{"compound": "OsSi", "space_group": "Pm-3m", "system": "rearranged defect that began as N on Os's site", "method": "DFT-PBEsol", "remark": "not checked against measurements; a host atom left its site as it relaxed", "E_f − E_f,min for N sites, Os-rich limit bounded by zero native defect formation energy [eV]": 2.33, "E_f − E_f,min for N sites, Si-rich limit bounded by zero native defect formation energy [eV]": 0.00, "formation energy relative to the most stable N site, at the midpoint of the chemical potential range [eV]": 0.04}
{"compound": "CuAl", "space_group": "C2/m", "system": "N_i defect, cell with β = 125°", "method": "RPBE", "remark": "not checked against measurements; a lower pair with a displaced host atom isn't counted", "E_f − E_f,min for N sites, Cu-rich limit bounded by zero native defect formation energy [eV]": 0.12, "E_f − E_f,min for N sites, Al-rich limit bounded by zero native defect formation energy [eV]": 0.52, "formation energy relative to the most stable N site, at the midpoint of the chemical potential range [eV]": 0.32}
{"compound": "Pd2Al3", "space_group": "P-3m1", "system": "N substituting for Pd in an off-center position", "method": "DFT-r2SCAN", "remark": "not checked against measurements; a lower pair with a displaced host atom isn't counted", "E_f − E_f,min for N sites, Pd-rich limit bounded by zero native defect formation energy [eV]": 0.36}